First-principles data

Q: What does rev-vdW-DF2 give for an ordered monolayer of the carboxylic acid C12H24O2 (R-COOH → RCOO* + H*, R = undecyl, H* on a surface anion) on bare Cu2O(111) (4.84 molecules per nm², 3 per cell) (remark: this kind of calculation missed its lab check; such tilts were far too large; a non-stoichiometric surface may be more stable; not every molecule is bonded to the surface; protons moved, so the layer isn't quite the equation's product; includes a rearrangement of the surface)?
A: The average tail tilt angle from the surface normal is 31.7 deg.

Q: What does LAK on r²SCAN geometries give for an In atom (bonded to 5 O; 3.93 Å from the defect) at interstitial H (charge +1; as a hydroxyl; nearest metals Zn at 2.4 Å, Zn at 2.6 Å, In at 2.6 Å, In at 2.8 Å and In at 3.0 Å) in a-In-Zn-O (cation ratio In:Zn = 1:1) (remark: such values missed their lab check, which had only other elements; a learned potential made the glass)?
A: The ¹¹⁵In quadrupole coupling C_Q (eQV_zz/h) is -412 MHz.

Q: What does PBEsol ΔSCF on r²SCAN+rVV10 geometries give for a Br atom (bonded to Ti; accepting an H bond from O; one of 2 alike) of intact adsorbed TiBr4 on amorphous Al2O3 surface with OH at an areal density of 7.2 nm⁻² (areal coverage of 0.90 per square nanometer) (remark: not checked against measurements; one small patch, and a learned potential made the glass; the surface is metastable, as it has a lower form; partly dissociated, with a bond stretched by over 18%; a bond of the surface opens)?
A: The Br 3d5/2 CLS vs. Ti-bonded Br in gas-phase TiBr4 is -2.45 eV.

Q: What does r²SCAN+rVV10 give for one Rh atom on free-standing monolayer 1H-WS2 with two neighbouring empty S columns (remark: this method missed its lab check)?
A: The binding strength at the deepest site, measured from the isolated atom (positive if bound) is 4.87 eV, the transition-state energy relative to the isolated atom, for passage through the sheet is -2.80 eV, the energy of the Rh atom at its global minimum site, bulk Rh as reference is 0.92 eV, the formation energy of the pass-through transition state, referenced to bulk Rh is 2.99 eV, the energy at the most stable site relative to an adatom on the pristine sheet is -2.19 eV and the transition-state energy of through-layer migration, adatom on the pristine layer as reference is -0.13 eV.

Task: estimate the PBEsol result for H diffusion in bulk hcp Ru (remark: the same calculation in r2SCAN missed its lab check).
Answer: diffusion activation energy Q, including any defect formation 0.58 eV

Q: What does LDA on r²SCAN+rVV10 geometries give for a free-standing (100) film of 6 cation layers cut from polar orthorhombic (Pca21) Hf0.5Zr0.5O2 (polar axis c, Hf and Zr in alternate planes, with 2 HF taken up on each face per 26 Å² cell) (remark: not checked against measurements)?
A: The E_surf (mean of both faces, relative to the crystal and free HF at 0 K) is -1.1 J m⁻², the excess energy over the bulk monoclinic (P21/c) polymorph and free HF molecules at 0 K is -236.8 meV per cation, the bulk energy of the parent phase with respect to monoclinic P21/c bulk is 43.3 meV per cation and the binding energy per adsorbed HF relative to the pristine film (negative for favorable binding) is -2.290 eV.

Q: What does HSE06 give for a B dopant on a Si site in α-quartz SiO2 in P3_221, No. 154 (μ_tot(q = +1) = 2 μB, μ_tot(q = 0) = 1 μB, q = +1 in a metastable atomic configuration) (remark: the same atoms are lower as another defect)?
A: The ΔQ (+1/0) is 4.20 amu^½ Å and the ΔR_max between charge states +1 and 0 is 0.59 Å.

Q: What does r²SCAN+rVV10//rev-vdW-DF2 give for the Langmuir–Hinshelwood step H2* + I* → HI* + H* on Al-terminated Al3Ti(110) (remark: the same calculation in rev-vdW-DF2 missed its lab check)?
A: The activation barrier with respect to the separately adsorbed reactants is 1.51 eV.

Task: estimate the RPBE//r²SCAN+rVV10 result for the etch step (*Si)3SiCl + MeOH(g) → (*Si)3Si(OCH3) + HCl(g) (MeOH replacing Cl) on Si(111) with a monolayer of Cl (one on each outermost Si atom) (1.15 nm² slab model) (remark: not checked against measurements).
Answer: adsorption energy ΔE_ads of the unreacted species (more negative = more strongly bound) 0.09 eV, net energy change from isolated reactants to isolated products 0.20 eV, E(adsorbed products) − E(separated reactants) 0.27 eV and desorption energy of the gas-phase product -0.07 eV

Q: What does r²SCAN+rVV10 give for rhodium cluster (n = 2) on a bare MgO(100) substrate (not reacted with the substrate) (remark: this method missed its lab check)?
A: The energy of the heaped or upright form less the flat-lying form is 0.52 eV.

Q: What does transition-state theory on rev-vdW-DF2//r²SCAN+rVV10 (no better than guessing on published processes) give for the initial uptake of HfCl4 after the inhibitor (dimethylamino)trimethylsilane (100 Pa; a full layer wherever it stays) on bare Cu(111) versus bare amorphous Al2O3 (under 10 Pa of precursor) (remark: this method missed its lab check on sticking probabilities; first steps on ideal surfaces, not a film's selectivity; one patch of a glass that a learned potential made; the limits are for a further step that takes 1 s or no time; this approach missed its lab check on selectivity; uptake on bare Al2O3 may be too high)?
A: The lower limit of log10 of the uptake rate on Cu(111) over that on bare Al2O3 (150 °C) is -8.8, the lower limit of log10 of the uptake rate on Cu(111) over that on bare Al2O3 (250 °C) is -10.2, the lower limit of log10 of the uptake rate on Cu(111) over that on bare Al2O3 (350 °C) is -11.1, the upper limit of log10 of the uptake rate on Cu(111) over that on bare Al2O3 (150 °C) is 0.0, the upper limit of log10 of the uptake rate on Cu(111) over that on bare Al2O3 (250 °C) is 0.0 and the upper limit of log10 of the uptake rate on Cu(111) over that on bare Al2O3 (350 °C) is 6.0.

Q: What does r2SCAN give for Zr5Sn3Si in P6_3/mcm, No. 193 (relaxed using the r2SCAN functional)?
A: The average Fermi velocity is 3.84 ×10⁵ m/s.

Q: What does ωB97M-V//r²SCAN+rVV10 give for SiH2Cl2 adsorbed on hydroxylated bixbyite In2O3(111), with 3.4 bridging OH per nm² (coverage 0.56 per nm², intact) (remark: not checked against measurements; a bond of the surface opens)?
A: The adsorption energy, defined as E(adsorbate/surface) − E(surface) − E(free adsorbate) is -1.72 eV.

Q: What does r2SCAN give for the 96 O atoms in low-density a-InGaZnO4 (ρ = 4.75 g/cm³) (defect-free quenched configuration #3) (remark: such values missed their lab check; a learned potential made the glass)?
A: The mean absolute ¹⁷O quadrupolar coupling constant C_Q over all sites is 4.35 MHz, the mean absolute ¹⁷O C_Q of the 70 OM3 sites (M = metal) is 4.93 MHz and the mean absolute ¹⁷O C_Q of the 26 OM4 sites (M = metal) is 2.81 MHz.

Task: estimate the dielectric-dependent range-separated hybrid r²SCAN result for O_S in a puckered GeS single layer without substrate (remark: the defect holds the carrier little better than the perfect sheet does; an unsure charge correction; such values missed their lab check).
Answer: (-/2-) defect level above the top of the valence band 3.09 eV, (-/2-) defect level below the bottom of the conduction band 0.37 eV and vacuum-referenced (-1/-2) charge transition level -3.05 eV

Q: What does PBE0-D3(BJ)//ωB97X-D3(BJ) give for gaseous ReCl (name: rhenium monochloride) (remark: not checked against measurements)?
A: The vertical electron detachment energy of the anion is 1.70 eV.

Q: What does r2SCAN give for cleavage fracture on (001) planes in TiAl in P4/mmm, No. 123 (CuAu-type (L1_0), complementary Ti and Al terminations, layers 2.03 Å apart before cleavage) (remark: r2SCAN probably overstates the clean faces' magnetism)?
A: The rigid-body separation energy E_sep at a crack opening of 1.4 Å is 2.734 J m⁻², the rigid-body separation energy E_sep at a crack opening of 1.9 Å is 3.565 J m⁻², the rigid-body separation energy E_sep at a crack opening of 2.6 Å is 4.228 J m⁻², the rigid-body separation energy E_sep at a crack opening of 3.6 Å is 4.518 J m⁻² and the unrelaxed cleavage energy at full separation is 4.599 J m⁻².

Q: What does optB88-vdW//rev-vdW-DF2 give for the reaction Al(N(CH3)2)2(MeCp)* → Al(N(CH3)2)2* + (MeCp)* on Al/Sc-terminated Al3Sc(111) (remark: the same calculation in rev-vdW-DF2 missed its lab check)?
A: The activation energy from the adsorbed reactant is 0.38 eV and the saddle-point energy with respect to the gaseous reactant is -1.92 eV.

Task: estimate the B3LYP-D4/C-PCM result for the second transition state in the aqueous cleavage of the Si-Si bond of SiH2(OH)-Si(SiH3)3 (a cluster model of silicon) by OH⁻ (3 further explicit waters, etchant at 1 mol/L, associative path; at this point: Si-Si breaks).
Answer: distance between the central Si and the leaving Si 2.724 Å and abs(ν_imag) 107 cm⁻¹

Task: estimate the r2SCAN result for antipolar Pbca-HfO2 with 12.5% of the host cations replaced by indium and 12.5% by tantalum (0 GPa, Hf24In4Ta4O64 quasirandom supercell, single configuration) (remark: not checked against measurements).
Answer: ΔE vs. Pca2_1 -12.6 meV per formula unit

Q: What does PBEsol (partly with r²SCAN force constants) + T-matrix and Boltzmann transport give for interstitial H in monoclinic ZrO2 in P2_1/c, No. 14 (q = +1, defect density 1×10²⁰ cm⁻³, without phonon-carrier scattering, orientational average) (remark: the same calculation in r2SCAN missed its lab check on dopants that give free carriers; the defect's scattering is probably a little low; the host's anharmonic force constants fit less well than usual)?
A: The 200 K lattice thermal conductivity is 16.5 W m⁻¹ K⁻¹, the 400 K lattice thermal conductivity is 7.69 W m⁻¹ K⁻¹ and the 600 K lattice thermal conductivity is 5.29 W m⁻¹ K⁻¹.

Q: What does HSE06 at r²SCAN's lattice give for interstitial H next to interstitial N in wurtzite GaN in P63mc (charge 0, C1 symmetry)?
A: The bond length r(H–N) in the defect centre is 1.023 Å, the H...N separation between the hydrogen of the defect and the closest acceptor it points towards is 2.105 Å and the N–N bond length at the defect is 1.426 Å.

Q: What does harmonic transition-state theory on optB88-vdW//rev-vdW-DF2 give for decomposition of chemisorbed OH into hydrogen and oxygen adatoms on Ir(111) pre-covered with 5.8 oxygen atoms per nm² (lateral cell area: 1.03 nm²) (remark: the same calculation in rev-vdW-DF2 missed its lab check on clean surfaces' barriers; the barrier may be too high, as the path starts above the reactants' lowest state)?
A: The log₁₀ of the forward rate constant kf (s⁻¹) at 200 °C is -1.8, the log₁₀ of the forward rate constant kf (s⁻¹) at 300 °C is 0.7, the log₁₀ of the forward rate constant kf (s⁻¹) at 400 °C is 2.5 and the 300 °C reverse rate constant per site at unit coverages, log10(k/s⁻¹) is 2.8.

Q: What does LAK on r²SCAN geometries give for an O atom (bonded to 1 In and 3 Zn; 2.78 Å from the defect) at an O vacancy holding two H (charge 0; as two H on metals; the missing O was bonded to 4 Zn; nearest metals Zn at 1.9 Å, Zn at 2.0 Å, Zn at 2.1 Å, Zn at 2.1 Å and Zn at 3.7 Å) in amorphous In-Ga-Zn-O (In:Ga:Zn = 1:1:4) (remark: such values missed their lab check; a learned potential made the glass; includes a lasting rearrangement of the glass)?
A: The ¹⁷O C_Q is -2.41 MHz.